1. (112) LaFe9Si4 surface (space group I4/mcm): r²SCAN surface energy γ 2.0 J/m2
2. (010) Pt5Ga3 surface (space group Pbam): r²SCAN surface energy γ 1.3 J/m2